Computed values

S diffusion along the coincidence interface of Cu(111) with two sheets of 2H-MoS2, 19:12 heterointerface supercell, azimuthal angle 6.6°, misfit strain of -0.2% and -0.2% accommodated in MoS2
functional: RPBE+D4
remark: the same calculation in r2SCAN missed its lab check; an idealized interface
S–V pair migration energy along [-101] (Cu sites): 0.82 eV
S–V pair migration energy along [1-21] (Cu sites): 0.82 eV